Calculated properties

DFT-r2SCAN run on HfTi2NiPd3As4 (Pm, No. 6) finished: N(E_F) = 0.21 per eV per atom
DFT-r2SCAN run on La2Pd4Sn3Sb (P-4m2, No. 115) finished: N(E_F) = 0.58 per eV per atom
DFT-r2SCAN run on Ba12Sr6Ca (R-3) finished: N(E_F) = 1.07 per eV per atom
r2SCAN+rVV10 run on TlUTiTe5 (Pmma) finished: N(E_F) = 0.28 per eV per atom
DFT-r2SCAN run on TiV5Mn6 (Cmmm) finished: N(E_F) = 0.52 per eV per atom
r2SCAN+rVV10 run on Zr3NbSe8 (R-3m, No. 166) finished: N(E_F) = 0.25 per eV per atom
DFT-r2SCAN run on Ta3Ag (Cmmm, No. 65) finished: N(E_F) = 0.75 per eV per atom
DFT-r2SCAN run on ScMnAu4 (P4/mmm, No. 123) finished: N(E_F) = 0.35 per eV per atom
DFT-r2SCAN run on CaYPtAu (Amm2) finished: N(E_F) = 0.65 per eV per atom
r2SCAN+rVV10 run on La2SnP (Cmcm, No. 63) finished: N(E_F) = 0.48 per eV per atom
DFT-r2SCAN run on La2Pd6Sn (P-3m1, No. 164) finished: N(E_F) = 0.69 per eV per atom
r2SCAN+rVV10 run on AgSbTe (C2/m, No. 12) finished: N(E_F) = 0.21 per eV per atom